DFT results

Crystal  Space group  System  Functional  Remark  Result
indium phosphide (InP)  -  migration of the La interstitial, path: the lowest for long-range travel, charge +3  hybrid DFT (HSE06)  a rival form or path lies close; the same calculation in r2SCAN missed its lab check  volume of migration, defined as +∂Em/∂p -5.8 Å³; dE_m/dε for in-plane biaxial strain, (001) plane (ε > 0 in tension, min. over orientations) -4 meV/%; maximum ∂Em/∂ε_biax over orientations, (001) plane, tensile strain positive 36 meV/%; smallest signed change in migration barrier per unit tensile strain over all orientations, uniaxial stress along [110] -16 meV/%; highest change in migration barrier per unit tensile strain over all orientations, uniaxial stress along [110] 29 meV/%
monoclinic ZrO2  P21/c  Ag migration by the interstitial mechanism, path: the lowest for long-range travel, charge +2  DFT-PBEsol  a rival form or path lies close; not checked against measurements  volume of migration, defined as +∂Em/∂p 12.9 Å³
gallium arsenide (GaAs)  -  migration of the Si interstitial, path: the lowest for long-range travel, charge 0  DFT-PBEsol  a rival form or path lies close; the same calculation in r2SCAN missed its lab check  volume of migration, defined as +∂Em/∂p -2.1 Å³; dE_m/dε for in-plane biaxial strain, (001) plane (ε > 0 in tension, min. over orientations) -15 meV/%; maximum ∂Em/∂ε_biax over orientations, (001) plane, tensile strain positive 60 meV/%; smallest signed change in migration barrier per unit tensile strain over all orientations, uniaxial stress along [110] -15 meV/%; highest change in migration barrier per unit tensile strain over all orientations, uniaxial stress along [110] 33 meV/%
boron nitride (BN)  F-43m  migration of the As interstitial, path: the lowest for long-range travel, charge -1  hybrid DFT (HSE06)  a rival form or path lies close; not checked against measurements  volume of migration, defined as +∂Em/∂p 0.2 Å³; dE_m/dε for in-plane biaxial strain, (001) plane (ε > 0 in tension, min. over orientations) -234 meV/%; maximum ∂Em/∂ε_biax over orientations, (001) plane, tensile strain positive 274 meV/%; smallest signed change in migration barrier per unit tensile strain over all orientations, uniaxial stress along [110] -169 meV/%; highest change in migration barrier per unit tensile strain over all orientations, uniaxial stress along [110] 172 meV/%